Computed values

BaFI (P-6m2); HSE06; calculated smallest direct gap 4.527 eV
MgCdSeS (Pmm2), -2.25% biaxial strain in the (001) plane; HSE06; calculated smallest direct gap 1.805 eV; strain energy per atom 9.417 meV atom⁻¹; average in-plane stress (tensile positive) -3.367 GPa